- gaseous SbCl3(OMe2)⁻, doublet, in loosely held pieces, anion of: trichloro(dimethyl ether)antimony: ωB97X-D3(BJ) d_min(Sb–Cl) 2.370 Å, antimony–oxygen distance 4.620 Å